{"formula": "ThAu2Hg", "sg": "Fm-3m", "xc": "DFT (r2SCAN)", "imaginary part of the interband dielectric function at 3 eV": 9.7, "imaginary part of the interband dielectric function at 5 eV": 8.2}
{"formula": "Ba2Ir4Sn3Sb", "sg": "P-4m2", "xc": "DFT (r2SCAN)", "imaginary part of the interband dielectric function at 0.5 eV": 46, "imaginary part of the interband dielectric function at 0.75 eV": 45, "imaginary part of the interband dielectric function at 1 eV": 44, "imaginary part of the interband dielectric function at 1.25 eV": 36, "imaginary part of the interband dielectric function at 1.5 eV": 22, "imaginary part of the interband dielectric function at 2 eV": 14}
{"formula": "Th2Au3Zn", "sg": "Imm2", "xc": "DFT (r2SCAN)", "imaginary part of the interband dielectric function at 3 eV": 8.6, "imaginary part of the interband dielectric function at 5 eV": 8.2}
{"formula": "Mg5Ga6", "sg": "P63/mcm", "xc": "DFT (r2SCAN)", "imaginary part of the interband dielectric function at 3 eV": 14, "imaginary part of the interband dielectric function at 5 eV": 2.8}
{"formula": "MgAgAu6", "sg": "P-6m2", "xc": "DFT (r2SCAN)", "imaginary part of the interband dielectric function at 0.5 eV": 87, "imaginary part of the interband dielectric function at 0.75 eV": 27, "imaginary part of the interband dielectric function at 1 eV": 26, "imaginary part of the interband dielectric function at 1.25 eV": 17, "imaginary part of the interband dielectric function at 1.5 eV": 11, "imaginary part of the interband dielectric function at 2 eV": 5.3}
{"formula": "YMg2Bi2", "sg": "P-3m1", "xc": "r²SCAN+rVV10", "imaginary part of the interband dielectric function at 0.5 eV": 4.4, "imaginary part of the interband dielectric function at 0.75 eV": 3.8, "imaginary part of the interband dielectric function at 1 eV": 13, "imaginary part of the interband dielectric function at 1.25 eV": 9.0, "imaginary part of the interband dielectric function at 1.5 eV": 6.2, "imaginary part of the interband dielectric function at 2 eV": 12}
{"formula": "Zr2Ru5B2P", "sg": "P4/mbm", "xc": "DFT (r2SCAN)", "imaginary part of the interband dielectric function at 3 eV": 23, "imaginary part of the interband dielectric function at 5 eV": 14}
{"formula": "Ca2Ni3RhGe4", "sg": "P-4m2", "xc": "DFT (r2SCAN)", "imaginary part of the interband dielectric function at 3 eV": 8.0, "imaginary part of the interband dielectric function at 5 eV": 7.3}
{"formula": "Ca3Mg2Ni7", "sg": "R-3m", "xc": "DFT (r2SCAN)", "imaginary part of the interband dielectric function at 3 eV": 10, "imaginary part of the interband dielectric function at 5 eV": 3.4}
{"formula": "Na2AuSb2", "sg": "C2/m", "xc": "r²SCAN+rVV10", "imaginary part of the interband dielectric function at 3 eV": 12, "imaginary part of the interband dielectric function at 5 eV": 6.5}
{"formula": "Tl3YSn2Se6", "sg": "C2/m", "xc": "r²SCAN+rVV10", "imaginary part of the interband dielectric function at 3 eV": 10, "imaginary part of the interband dielectric function at 5 eV": 9.6}
{"formula": "Tl3InSn3S8", "sg": "R-3m", "xc": "r²SCAN+rVV10", "imaginary part of the interband dielectric function at 3 eV": 6.0, "imaginary part of the interband dielectric function at 5 eV": 12}
{"formula": "Ba2Pd5Au12", "sg": "R-3m", "xc": "DFT (r2SCAN)", "imaginary part of the interband dielectric function at 3 eV": 12, "imaginary part of the interband dielectric function at 5 eV": 4.6}
{"formula": "CaAg6O8", "sg": "Fm-3m", "xc": "DFT (r2SCAN)", "imaginary part of the interband dielectric function at 3 eV": 9.6, "imaginary part of the interband dielectric function at 5 eV": 1.1}
{"formula": "Ti5MoBi2", "sg": "I4/mmm", "xc": "DFT (r2SCAN)", "imaginary part of the interband dielectric function at 3 eV": 21, "imaginary part of the interband dielectric function at 5 eV": 11}
{"formula": "Rh2ZnB", "sg": "R3m", "xc": "DFT (r2SCAN)", "imaginary part of the interband dielectric function at 3 eV": 11, "imaginary part of the interband dielectric function at 5 eV": 11}